Simulation summary

crystal; symmetry; functional; remark; result
InGaSSe; R3m; SevenNet-0+D3(BJ) (machine-learned potential); -; compression modulus 32 GPa
tetragonal BiAsF10; P4/m, tetragonal; LDA; doubtful: it includes the strain energy of another functional's geometry; mixing enthalpy with respect to I4/m BiF5 and I4/m AsF5 34.67 meV atom⁻¹